* SrAu2Ga in R-3m: r2SCAN Re(ε) at 633 nm -7.6, imaginary part of the dielectric function at 633 nm 7.5
* Sc5ZrIn4 in P4/mmm: r2SCAN Re(ε) at 633 nm 3.2, imaginary part of the dielectric function at 633 nm 16
* Ba6ZnIn5 in Cmmm: r2SCAN Re(ε) at 633 nm -10, imaginary part of the dielectric function at 633 nm 17
* BaCuTe2Se4 in I-42m: r2SCAN+rVV10 Re(ε) at 633 nm -0.12, imaginary part of the dielectric function at 633 nm 6.0